We ran r²SCAN on Al4Sb3N in Cm, monoclinic and found that its density of states within about 0.4 eV of the Fermi energy is 0.189 states/eV per atom.
When TiClI3 in P63mc (at 3 GPa) is calculated with HSE06+D3, the calculated lowest direct bandgap is 2.419 eV.
When GaSnSb in P-3m1, trigonal (uniaxial strain ∥ [1-100]: -3%) is calculated with r²SCAN, the unit-cell parameter a is 4.374 angstrom, the unit-cell parameter c is 10.94 angstrom, the mass density is 5.569 g cm⁻³, the average nearest-neighbor distance is 2.633 angstrom, the shortest Sb nearest-neighbour distance is 2.683 angstrom and the longest Sb bond length in the first coordination shell is 2.824 angstrom.
We ran AM05 on Pb2SSe in R-3m, rhombohedral and found that its E_form is -0.6 eV per atom.
When Sc2O2S in P-3m1, trigonal is calculated with r²SCAN, the E_form is -3.4 eV per atom. As measured, Sc2O2S (hexagonal, P63/mmc) has a formation enthalpy of -3.789 eV/atom (298 K).
We ran GGA-PBEsol on Lu2ZrInO in P4/mmm, tetragonal (at the lattice parameters of Y2ZrInO) and found that its calculated band gap Eg is 0.0 eV.
We ran EAM (force field) on Ti2Co in I4/mmm, tetragonal and found that its lowest zone-center optical phonon frequency (negative if imaginary) is 207.5 1/cm.
When Zn2SSe in P3m1 (+0.75% uniaxial strain along [0001]) is calculated with r²SCAN, the ΔE vs. the undeformed cell is 0.475 meV/atom and the uniaxial tensile stress (negative in compression) is 0.936 GPa.
We ran GGA-PBEsol on SrGeSn2O6 in Imm2, orthorhombic (remark: doubtful: this method may have relaxed the cell to another structure than the given one) and found that its volume is 13 Å³/atom.
When NbV3Ni8 in Immm is calculated with r²SCAN, the mass density is 8.440 g cm⁻³, the average nearest-neighbor distance is 2.445 angstrom, the unit-cell parameter a is 4.283 angstrom, the lattice parameter b is 7.661 angstrom, the unit-cell parameter c is 8.577 angstrom and the average distance from Nb to its 10 nearest neighbors is 2.537 angstrom.
We ran r²SCAN+rVV10 on K2TlInI4 in P2/m, monoclinic and found that its me* is 0.41 m_e.
When Al4GaPAs4 in R3m is calculated with r²SCAN (remark: without LO-TO splitting), the highest Γ-point phonon frequency is 412 1/cm.
We ran GGA-PBEsol on LaZrN2 in R-3m, rhombohedral and found that its directionally averaged resistivity–mean free path product is 13.02 10⁻¹⁶ Ω m², its ρ0λ within the basal plane is 13.12 10⁻¹⁶ Ω m², its ρ0 × λ (∥ c) is 12.82 10⁻¹⁶ Ω m², its Poisson's ratio (Voigt–Reuss–Hill average) is 0.238, its longitudinal acoustic velocity (polycrystalline average) is 6.896 km/s and its aggregate shear-wave velocity VS is 4.044 km/s.
When BaSr2CaSe4 in Cmmm is calculated with r²SCAN (remark: without LO-TO splitting), the highest Γ-point phonon frequency is 197 1/cm.
When Au3InSb2 in I4/mmm, tetragonal is calculated with vdW-DF3-opt2 (remark: doubtful: it includes the strain energy of another functional's geometry), the E_form is -0.1 eV per atom.
We ran GGA-PBEsol on CaCdAgIn in F-43m, cubic and found that its lowest zone-center optical phonon frequency (negative if imaginary) is 76.08 1/cm.
We ran HISS+SOC on NiSnSb in R-3m, rhombohedral and found that its density of states within about 0.2 eV of the Fermi energy is 0.391 states/eV per atom.
We ran GGA-PBEsol on Cd6ZrO8 in Fm-3m, cubic and found that its lowest zone-center optical phonon frequency (negative if imaginary) is 52.28 1/cm.
When Ti3Mn2Fe in P4/mmm, tetragonal (+3% (001) biaxial strain) is calculated with PET-OMat-S (machine-learned potential), the volume is 14 Å³/atom.
We ran GGA-PBEsol on NaLi2N9 in C2/m, monoclinic and found that its maximum phonon frequency at Γ (simulation cell) is 2190 1/cm and its enthalpy of mixing ΔH_mix from the R-3m end members NaN3 and LiN3 is 8.190 meV/atom.
When Cs2CoS2F in P-3m1, trigonal (uniaxial strain ∥ [0001]: +0.75%) is calculated with r²SCAN, the ε(0) is 11.
We ran PET-MAD-S 1.6 (machine-learned potential) on Rh6As3P in Fmm2 and found that its volume is 15 Å³/atom.
We ran mBEEF on BeCdGeTe4 in I-4, tetragonal and found that its E_form is -0.3 eV per atom.
We ran OFR2 on MgFeO2 in I4_1/amd, tetragonal and found that its net magnetization is 1.0 Bohr magnetons per atom.
We ran r²SCAN on ScV3N4 in Cmmm, orthorhombic and found that its volume is 9 Å³/atom.
We ran HSE on CdZn4S3Te2 in R3m, rhombohedral (pressurized to 1 GPa) and found that its volume strain εV is -1.662 %.
We ran r²SCAN on Ti3TaNb2W3Al3 in Imm2 and found that its volume is 16 Å³/atom.
When inverse Heusler Mn2RuSn in F-43m (-1.5% biaxial strain in the (111) plane, other dimensions held) is calculated with DFT-LDA, the net magnetization is 1.5 Bohr magnetons per atom.
When ZrNiSi in Pnma, orthorhombic is calculated with GGA-PBEsol, the bulk elastic modulus is 176 GPa.
When In3GaAs3Sb in Pmm2, orthorhombic is calculated with mTASK, the calculated lowest direct bandgap is 0.178 eV.
When SrGeTa2O8 in C2/m (on the lattice of SrGeV2O8) is calculated with r²SCAN, the calculated lowest direct bandgap is 4.891 eV.
When Hg2Zn3S5 in R3m, rhombohedral is calculated with PBE0, the bulk elastic modulus is 67 GPa.